1. a free-standing (111) film of 3 cation layers cut from cubic (fluorite, Fm-3m) CeO2, bare: r²SCAN+rVV10 (remark: not checked against measurements) average bond length in cation layer 1 from the surface (averaged over both surfaces) 2.342 Å, average bond length in cation layer 2 from the surface (averaged over both surfaces) 2.346 Å